Compound & Space group & System & Method & Remark & Result \\
\hline
Ti3AlTe6 & R-3 & - & PET-OMat-S (machine-learned potential) & - & shear modulus (Hill average) 21.00 GPa; Young's modulus (Hill average) 49.48 GPa; elastic constant C11 74.90 GPa; elastic constant C12 15.91 GPa; elastic constant C13 18.88 GPa; elastic constant C33 20.50 GPa \\
rhombohedral AlNiO$_{6}$Sc$_{2}$ & R3 & - & SevenNet-l3i5 (machine-learned potential) & - & shear modulus (Hill average) 51.90 GPa; Young's modulus (Hill average) 139.0 GPa; elastic constant C11 247.7 GPa; elastic constant C12 143.3 GPa; elastic constant C13 90.23 GPa; elastic constant C33 187.2 GPa \\
rhombohedral CuK4RbAs2 & R-3m, rhombohedral & same cell size and shape as RbK4CuSb2 & DFT (r2SCAN) & - & shear modulus (Hill average) 4.17 GPa; Young's modulus (Hill average) 10.51 GPa; elastic constant C11 21.15 GPa; elastic constant C12 8.64 GPa; elastic constant C13 2.85 GPa \\
orthorhombic IrRuSr & Imma & - & SevenNet-0 (machine-learned potential) & - & shear modulus (Hill average) 30.98 GPa; Young's modulus (Hill average) 86.28 GPa; Poisson's ratio (Hill average) 0.393; longitudinal speed of sound in a polycrystal 4.026 km/s; transverse speed of sound in a polycrystal 1.694 km/s; elastic Debye temperature 211.8 K \\
Pt3Al5 & C2/m & - & EAM (force field) & doubtful: it relaxed to a cell whose proportions differ from the given one's by over 8% & shear modulus (Hill average) 48.56 GPa; Young's modulus (Hill average) 132.3 GPa; Poisson's ratio (Hill average) 0.362; longitudinal speed of sound in a polycrystal 4.801 km/s; transverse speed of sound in a polycrystal 2.231 km/s; elastic Debye temperature 301.2 K \\
cubic In$_{2}$Pd & Fm-3m & - & PET-OMat-S (machine-learned potential) & - & shear modulus (Hill average) 19.75 GPa; Young's modulus (Hill average) 54.23 GPa; elastic constant C11 92.88 GPa; elastic constant C12 60.13 GPa; elastic constant C44 22.39 GPa; Poisson's ratio (Hill average) 0.373 \\
monoclinic Co$_{5}$Ir & C2/m & - & SevenNet-l3i5 (machine-learned potential) & - & shear modulus (Hill average) 93.37 GPa; Young's modulus (Hill average) 244.9 GPa; Poisson's ratio (Hill average) 0.311; longitudinal speed of sound in a polycrystal 5.419 km/s; transverse speed of sound in a polycrystal 2.836 km/s; elastic Debye temperature 417.1 K \\
rhombohedral O$_{6}$SbYZn$_{2}$ & R3 & - & DFT (PBEsol) & - & shear modulus (Hill average) 63.38 GPa; Young's modulus (Hill average) 166.9 GPa; elastic constant C11 267.8 GPa; elastic constant C12 133.7 GPa; elastic constant C13 98.88 GPa \\